Calculated properties

According to a mean-field microkinetic model on RPBE//rev-vdW-DF2 (worse than guessing on published processes), thermal atomic layer deposition of WSi$_2$ from WOF$_4$, followed by SiHCl$_3$ and then H$_2$, on the Si-terminated (112) surface of tetragonal WSi$_2$ (doses: 10 Pa for 2 s then 100 Pa for 10 s then 100 Pa for 10 s, with 5 s purges) (remark: this model missed its lab check; some by-products' volatility is assumed; saturation is unsure, as dense layers rebuild the surface; no growth of WSi2; that may be false, as this functional puts deposition too far uphill) has a net Si growth per cycle (400 °C) of 0.00 atoms/nm² and a net W growth per cycle (400 °C) of 0.00 atoms/nm².

At the a mean-field microkinetic model on r2SCAN+rVV10//rev-vdW-DF2 (worse than guessing on published processes) level, the thermal ALD process for TaSi$_2$ with TaF$_5$ as the first precursor and SiH$_3$N(CH$_3$)$_2$ as the second reactant on Si-terminated TaSi$_2$(10-12) (doses: 10 Pa for 2 s then 100 Pa for 10 s, with 5 s purges) (remark: this model missed its lab check; some by-products' volatility is assumed; saturation is unsure, as dense layers rebuild the surface; no growth of TaSi2; that may be false, as this functional puts deposition too far uphill) shows a net Si growth per cycle (100 °C) of 0.00 atoms/nm² and a net Ta growth per cycle (100 °C) of 0.00 atoms/nm².